Calculated properties

| compound | space group | system | theory | result | measured |
|---|---|---|---|---|---|
| Zr4CdSnC2 | P-6m2 | - | LDA | lattice parameter a 3.307 angstrom; c-axis length 14.68 angstrom; density 7.405 g/cm^3; ⟨dNN⟩ 2.478 angstrom | - |
| GeSi4C5 | I-4m2 | +0.8% biaxial strain in the (001) plane | PBE | lattice parameter a 3.153 angstrom; c-axis length 21.98 angstrom; density 3.723 g/cm^3; ⟨dNN⟩ 1.914 angstrom; smallest first-neighbour distance of germanium 1.976 angstrom; d_max from Ge to its first coordination shell 1.976 angstrom | - |
| gamma-GaSe | R3m | +0.8% biaxial strain in the (0001) plane | PBE+D3(BJ) | lattice parameter a 3.810 angstrom; c-axis length 23.67 angstrom; density 4.979 g/cm^3; ⟨dNN⟩ 2.471 angstrom; smallest first-neighbour distance of selenium 2.490 angstrom; d_max from Se to its first coordination shell 2.491 angstrom | unstrained GaSe (hexagonal): density 5.03 g/cm³ (300 K); unstrained GaSe (γ (3R), R3m): a = 3.755, c = 23.91 Å |
| In5P2As3 | Imm2 | -1% biaxial strain in the (010) plane | PBE | lattice parameter a 4.268 angstrom; unit-cell parameter b 21.71 angstrom; c-axis length 6.027 angstrom; density 5.119 g/cm^3; ⟨dNN⟩ 2.609 angstrom; smallest first-neighbour distance of indium 2.583 angstrom | - |